Calculated properties

HSE06+D3(BJ) run on monoclinic TaWMo3S10 [Cm, #8], isolated sheet, layer number N = 1 finished: computed band gap = 0.0 eV
PBEsol+DMFT run on cubic Cr2FeAl [F-43m, #216] finished: computed band gap = 0.0 eV
TM run on orthorhombic ZrPtNi2Pd2 [Imm2, #44] finished: computed band gap = 0.0 eV
r²SCAN run on orthorhombic Ti5W [Cmmm, #65] finished: computed band gap = 0.0 eV
HSE run on orthorhombic NiS2 [Pnnm, #58], (100) face, thickness t = 9.0 Å finished: computed band gap = 0.0 eV [experimental value: bulk NiS2 (vaesite, Pa-3): band gap = 0.3 eV (300 K, approximate value)]
vdW-DF3-opt2 run on tetragonal CaPt2GeSi [P4/nmm, #129], (100) face, thickness t = 12.7 Å finished: computed band gap = 0.0 eV
HSEsol run on MnTe2S6 [C2/m], sheet, 2 layers finished: computed band gap = 0.2 eV
r²SCAN run on orthorhombic ScPdGa [Pnma, #62], (001) face, thickness t = 3.7 Å finished: computed band gap = 0.0 eV
PBEsol+D3(BJ) run on monoclinic ordered In0.25Al0.75P [Cm, #8] finished: computed band gap = 1.6 eV
HSE run on EuHgPb [P63mc], (10-10) surface, 4.3 Å film finished: computed band gap = 0.0 eV
HSE run on trigonal NiCu5 [P-3m1, #164], (11-20) face, thickness t = 6.3 Å finished: computed band gap = 0.0 eV
HSE12 run on CsVI3 [P63/mmc], (10-10) surface, 6.9 Å film (remark: not the ground state) finished: computed band gap = 4.2 eV